r2SCAN+rVV10//rev-vdW-DF2 run on the reaction CH3CHCH* → CH2CHCH* + H* on Ni/Si-terminated NiSi(010) (axes b < a < c) (remark: the same calculation in rev-vdW-DF2 missed its lab check) finished: transition-state energy relative to the adsorbed reactant = 0.87 eV
HSE06 on r2SCAN geometries run on bare 4H-SiC(11-20), recoil ejection of Si from the surface, PKA: Si with 3 Si–C bonds to the surface, depth from topmost atom: 0.23 Å, direction: outward normal, cell: 1.07 nm², temperature: 0 K (remark: not checked against measurements) finished: rigid dissociation energy for loss of neutral Si (no atoms relaxed) = 11.39 eV
r2SCAN+rVV10 run on organosilicate glass (SiCOH) with CH2 as a quarter of its bridges (modelled as Si32C16O48H32), reaction Si-C + CH3OH → Si-OCH3 + H-C of one molecule with one Si-C bond, at one 1.84 Å bond picked for a low product, with the attacked Si bonded to 3 O and 1 C, and the leaving C to 2 H and 2 Si at angles of 106°, 111° and 117° to the bond (remark: barely checked against measurements; the glass is a bond-switching model; probably about 0.2 eV too low, to judge by coupled cluster on molecules) finished: relative TS energy ΔE_TS (w.r.t. the gas-phase reactant and guest-free glass) = 1.60 eV, E_TS − E(lowest state of the molecule beside the bond) = 2.28 eV
r2SCAN-D4//ωB97X-D3(BJ) run on gas-phase pre-insertion complex of Al(CH₃)₂Cl and GeH₂ leading to Al(GeH₂Cl)(CH₃)₂, 2S+1 = 1 (remark: not checked against measurements) finished: ΔH_298 with respect to the isolated reactants = -126.6 kJ/mol
HSE run on an Al vacancy near the interface of SiO2 on the polar faces of Al0.25Ga0.75N, 3.1 Å into the Al0.25Ga0.75N from interface 1, the metal face, (0001), of Al0.25Ga0.75N against SiO2, at a site bonded to 4 N (remark: one site in one model; a metastable level; a broken-symmetry spin state; this method missed its lab check) finished: vertical transition level relative to the valence band maximum of Al₀.₂₅Ga₀.₇₅N, q = +1 → 0 = 1.34 eV, E(q = 0, geometry of q = +1) − E(q = 0, relaxed geometry) = 0.55 eV, vertical transition level relative to the valence band maximum of Al₀.₂₅Ga₀.₇₅N, q = 0 → +1 = 0.08 eV, E(q = +1, geometry of q = 0) − E(q = +1, relaxed geometry) = 0.70 eV, ΔQ (+1/0) = 3.2 amu^½ Å
PBEsol (partly with r2SCAN force constants) + T-matrix and Boltzmann transport run on bixbyite In₂O₃ (Ia3̄, No. 206), As-on-O substitution, q = +3, As relaxed into a vacancy–As_i-like complex, phonon–electron scattering omitted, n_def = 1 × 10^20 cm^-3 (remark: the same calculation in r2SCAN missed its lab check on dopants that give free carriers; the defect's scattering is probably a little low) finished: mean phonon scattering rate at 0.5 THz due solely to defect-induced IFC changes = 0.42 ns⁻¹, mean phonon scattering rate at 1 THz due solely to defect-induced IFC changes = 11 ns⁻¹, mean phonon scattering rate at 1.5 THz due solely to defect-induced IFC changes = 150 ns⁻¹, mean phonon scattering rate at 2 THz due solely to defect-induced IFC changes = 150 ns⁻¹, mean phonon scattering rate at 3 THz due solely to defect-induced IFC changes = 160 ns⁻¹, mean phonon scattering rate at 4 THz due solely to defect-induced IFC changes = 150 ns⁻¹
r2SCAN+rVV10 on rev-vdW-DF2 geometries run on clean RuAl(110) surface, ordered monolayer of C6H6O (R-OH → RO* + ½ H2, R = phenyl) (remark: this kind of calculation missed its lab check; r2SCAN+rVV10's magnetism here may be an artefact; at one density or more, a ring has leant over, and binds through its carbons) finished: surface density that minimises the energy per molecule, of the two values 3.19 and 3.99 = 3.19 molecules/nm²
r2SCAN ΔSCF on r2SCAN+rVV10 geometries run on silanol-terminated SiO₂ (α-cristobalite, (101) face) with 4.9 single ≡Si–OH sites per nm², C atom (in C4H12NO3Si; bonded to N and 3 C) of the adsorbed product of the step O-SiH2(NHtBu)* + O3 → O-SiH(NHtBu)(OOOH)* (earlier: SiH2(NHtBu)2 binds at O-H and loses NHtBu as tBuNH2), surface concentration Γ = 0.61 nm⁻² (remark: its lab check passed, but had no case like this; the product may have lower forms) finished: binding energy E_b of the carbon 1s level with respect to the vacuum level of the surface without adsorbates (calibrated to one measured line) = 291.63 eV
BEEF-vdW + harmonic transition-state theory on rescaled rev-vdW-DF2 geometries and vibrations run on O penetration into Ru(101̄0), O coverage 14.4 nm⁻² (10 per cell), least strongly bound atom, lowest-energy adsorption site → lowest-energy subsurface site (depth ≤ 2.15 Å), others stay on the surface (remark: not checked against measurements; metastable, as a structure with a displaced host atom lies lower) finished: decimal logarithm of the rate constant k in reciprocal seconds at 200 °C = 6.4, decimal logarithm of the rate constant k in reciprocal seconds at 300 °C = 7.6, decimal logarithm of the rate constant k in reciprocal seconds at 400 °C = 8.4
HSE06 on r2SCAN geometries run on amorphous ternary oxide containing gallium and zinc in a mole ratio of 2 to 1, Ga atom (bonded to 4 O; 2.55 Å from the defect) at interstitial H (charge +1; as a hydroxyl; nearest metals Ga at 2.3 Å, Zn at 2.4 Å, Ga at 2.5 Å, Ga at 2.5 Å and Zn at 2.6 Å) (remark: such values missed their lab check; a learned potential made the glass) finished: gallium-71 quadrupolar coupling C_Q = 13.3 MHz
r2SCAN+rVV10 run on restructured clean β-Ga₂O₃(010) after a surface hydrogen uptake of 20.4 atoms nm⁻², periodic surface cell, 1.37 nm² in area (remark: a rebuilt layer, which a real surface needn't reach) finished: pre-modification mean Bader charge, lifted surface Ga bonded to 3 added H = 1.95 e, average Bader charge after modification on lifted surface Ga bonded to 3 added H = 1.26 e, average length on the unmodified surface of the back bonds to O that stay intact, for surface Ga later lifted and bonded to 3 added H = 2.077 angstrom, mean d(Ga–O) of intact back bonds after modification (lifted surface Ga bearing 3 added H) = 1.975 angstrom
RPBE run on indium diffusion along the Σ11 (113)[11̄0] symmetric tilt grain boundary in face-centered cubic rhodium (remark: the same calculation in r2SCAN missed its lab check) finished: segregation energy referenced to the solute's lowest-energy site in bulk Rh (negative values favor segregation) = -0.34 eV
rev-vdW-DF2 run on Ti(N(CH3)2)2Cl2 adsorbed on Al-terminated γ-TiAl(110) precovered with 3.7 N(CH3)2 per nm², slab area 1.37 × 10⁻¹⁴ cm² per cell (remark: this method missed its lab check on clean surfaces; it binds differently on the clean surface) finished: ΔE_ads relative to the clean surface (positive = weaker adsorption) = 1.74 eV
PBEsol on HSE06 geometries run on monoclinic HfO2 (P21/c), W on Hf's site next to interstitial H, charge +1, spin 1, about C1 symmetry, nucleus: O with 1 W at 2.01 Å and 2 Hf at 2.07 to 2.16 Å, 2.01 Å from the atom with the most spin finished: isotropic hyperfine interaction with the oxygen-17 nucleus = 0.65 MHz, anisotropic part b of the ¹⁷O hyperfine interaction (A∥ = a_iso + 2b) = -2.73 MHz, C_Q(¹⁷O) = -2.06 MHz, spin density integrated over the atom's Voronoi cell = 0.076 electrons
r²SCAN run on LiTaO₃ (R3c, No. 161), decohesion between adjacent (112̄0) planes, corrugated cut in the LiNbO₃-type structure, halves interpenetrating by 0.72 Å, O the outermost species on both sides finished: tensile stress across the cleavage plane when rigidly opened by 0.15 Å = 17.1 GPa, tensile stress across the cleavage plane when rigidly opened by 0.3 Å = 27.1 GPa, tensile stress across the cleavage plane when rigidly opened by 0.45 Å = 32.9 GPa, tensile stress across the cleavage plane when rigidly opened by 0.6 Å = 34.2 GPa, tensile stress across the cleavage plane when rigidly opened by 0.8 Å = 32.7 GPa, tensile stress across the cleavage plane when rigidly opened by 1.05 Å = 27.4 GPa
r²SCAN run on rutile GeO₂ (P4₂/mnm, No. 136), Br hopping between interstitial positions, path: the lowest for long-range travel, charge -1 (remark: a rival form or path lies close; not checked against measurements) finished: lowest eigenvalue of the saddle-point elastic dipole tensor relative to the orientation-averaged ground state (positive for lattice expansion) = -13.5 eV, second-largest eigenvalue of the migration dipole tensor P_sad − ⟨P_gs⟩, ground state averaged over its orientations, positive sign for dilation = 2.9 eV, max. principal value of the migration dipole tensor, transition state minus orientational average of the ground state (> 0 for expansion) = 6.3 eV
ωB97M-V/SMD//B3LYP-D4 run on earliest transition state on the aqueous H₂O₂ oxidation path of the Ge-Si bond of the SiGe cluster Ge(SiH₃)(OH)₂-SiH₃, no further explicit waters, etchant at 1 mol/L, multistep oxidation; at this point: Ge-O forms and H transfer finished: Wiberg bond index of the Ge–Si bond to the leaving group = 0.93, IAO charge on the central Ge atom = 0.82 e, IAO charge on the leaving Si = 0.45 e, Wiberg index of the developing Ge···O bond = 0.25
RPBE//r2SCAN+rVV10 run on otherwise hydrogen-terminated Si(110) surface, reaction SiHCl3(g) → SiCl3* + H* (dissociative adsorption) at two top atoms that face each other across a trough (bare Si and bare Si), slab model with a 1.25 nm² lateral cell (remark: r2SCAN+rVV10 missed its lab check on barriers) finished: activation barrier relative to the adsorbed state = 0.37 eV, ΔE‡ measured from the infinitely separated reactants = 0.65 eV, reverse barrier height E_b,rev = 2.16 eV, overall activation energy, largest rise from any state to a later one = 0.65 eV
HSE06 on r2SCAN geometries run on amorphous In-Zn oxide (In:Zn = 1:1), O atom (bonded to 1 In and 2 Zn; 3.68 Å from the defect) at interstitial H (charge +1; as a hydroxyl; nearest metals Zn at 2.5 Å, Zn at 2.6 Å, Zn at 2.6 Å, In at 2.6 Å and In at 2.8 Å) (remark: such values missed their lab check; a learned potential made the glass; the sign means little, as η is near 1) finished: oxygen-17 quadrupolar coupling C_Q = 4.38 MHz
LC-ωPBE-D3(BJ)/SMD//B3LYP-D4 with no outer waters run on the aqueous conversion of [FeI(H2O)5]⁺ (octahedral, quintet) to [FeI(H2O)4]⁺ (trigonal bipyramidal, quintet), balanced by liquid water (remark: not checked against measurements) finished: standard Gibbs energy change (ΔG°, 25 °C) = 4.9 kJ/mol
r2SCAN+rVV10 run on germanium (100)-(2×1) with a single hydrogen on each dimer atom, etch step (*Ge)2GeBr2 + Br(g) → (*Ge)GeBr3 + *Ge• (Br• breaking the Ge-Ge back bond; once the site has reacted with 1 HBr), periodic surface cell, 1.28 nm² in area (remark: the path was followed in a higher electronic state; without the halogen atom's spin-orbit coupling) finished: ZPVE correction to ΔE_rxn (product relative to separated reactants) = 0.01 eV
PBE0-D3(BJ) on r2SCAN+rVV10 geometries run on phosphosilicate glass (P/Si molar ratio 0.125, simulated as Si₃₂P₄O₇₄), reaction P=O + H2 → P(H)-OH of one molecule with one P=O bond, for a typical P=O bond of 1.45 Å, d(P–O) = 1.45, 1.57, 1.57, 1.58 Å at the attacked P, doubly bonded O coordinated to 1 P (remark: barely checked against measurements; the glass is a bond-switching model; probably about 0.2 eV too low, to judge by coupled cluster on molecules) finished: relative TS energy ΔE_TS (w.r.t. the gas-phase reactant and guest-free glass) = 2.21 eV, E_TS − E(lowest state of the molecule beside the bond) = 2.35 eV
r²SCAN run on amorphous ternary oxide containing indium and zinc in a mole ratio of 1 to 3, O atom (of those within 4 Å) whose 1s level changes most at an O vacancy holding one H (charge -1; with two electrons trapped on metals) (remark: such values missed their lab check; a learned potential made the glass; most sites may ionize in a larger cell; some sites aren't minima in HSE06; some sites include a lasting rearrangement of the glass; most sites are probably less stable than at charge +1) finished: average absolute ¹⁷O quadrupole coupling constant C_Q for the 3 sites where O is bonded to 1 In and 3 Zn = 2.50 MHz, ⟨abs(C_Q)⟩ of ¹⁷O over 3 sites bonded to 3 Zn = 3.97 MHz, ⟨abs(C_Q)⟩ of ¹⁷O over 5 sites bonded to 4 Zn = 2.43 MHz
PBEsol (partly with r2SCAN force constants) + T-matrix and Boltzmann transport run on zinc-blende AlAs (F4̄3m, No. 216), Ge-on-As substitution, q = +1, 2 unpaired spins, without phonon-carrier scattering (remark: the same calculation in r2SCAN missed its lab check on dopants that give free carriers; the defect's scattering is probably a little low; leaves out scattering by the defect's spin or reorientation; rough, as its electronic state depends on the k-points; sensitive to a small gap between the defect's levels) finished: number density of defects degrading the 300 K lattice thermal conductivity by 10% = 6.3e+18 cm^-3, number density of defects degrading the 300 K lattice thermal conductivity by 50% = 8.3e+19 cm^-3